crystal & symmetry & system & functional & remark & result \\
\hline
cubic LaCuAg$_{2}$Cl$_{6}$ & Fm$\bar{3}$m, no. 225 & pressure: 2 GPa & PBEsol & doubtful & density of states within about 0.2 eV of the Fermi energy 0.374 states/eV per atom \\
orthorhombic ordered PtSn$_{0.5}$Si$_{0.5}$ & Pmn2$_{1}$, no. 31 & (001) biaxial strain, ε = +1% & r2SCAN & - & density of states within about 0.2 eV of the Fermi energy 0.276 states/eV per atom; mean in-plane stress (negative in compression) 2.112 GPa \\